First-principles data

- tetragonal (P42/nmc) Hf0.5Zr0.5O2 with Be on 3.12% of the cation sites and compensating vacancies on 1.56% of the O sites, stress-free, one quasi-random Zr16Hf15BeO63 cell: DFT-r2SCAN (remark: the same calculation in r2SCAN+rVV10 missed its lab check) energy above the polar orthorhombic phase (Pca2_1) 20.6 meV per formula unit
- cation-anion co-doped m-Hf₀.₅Zr₀.₅O₂ (P21/c), Sc on 6.25% of cation sites, F on 3.12% of anion sites, relaxed lattice parameters and positions (zero stress), one Hf₁₅Zr₁₅Sc₂O₆₂F₂ SQS, no configurational averaging: DFT-r2SCAN (remark: not checked against measurements) energy above the polar orthorhombic phase (Pca2_1) -53.6 meV per formula unit
- In/Ta co-substituted Hf₀.₅Zr₀.₅O₂ (monoclinic, P21/c) with cation fractions of 3.12% and 3.12%, respectively, relaxed lattice parameters and positions (zero stress), one Hf₁₅Zr₁₅InTaO₆₄ SQS, no configurational averaging: HSE06 on r²SCAN+rVV10 geometries (remark: not checked against measurements) energy above the polar orthorhombic phase (Pca2_1) -62.4 meV per formula unit
- antipolar orthorhombic (Pbca) HfO2 with La on 3.12% of the cation sites and F on 1.56% of the anion sites, stress-free, one quasi-random Hf31LaO63F cell: DFT (LDA) (remark: not checked against measurements) energy above the polar orthorhombic phase (Pca2_1) -17.6 meV per formula unit